Computed values

CsRbSiTeSe2 (space group C2/m) by r²SCAN+rVV10 → principal EFG component Vzz at the Cs site 3.82 ×10²¹ V/m², η of the EFG at Cs 0.09, size of the Cs NMR quadrupolar coupling CQ 0.317 MHz, highest-frequency Cs NQR line 0.068 MHz, principal EFG component Vzz at the Rb site 3.16 ×10²¹ V/m², η of the EFG at Rb 0.50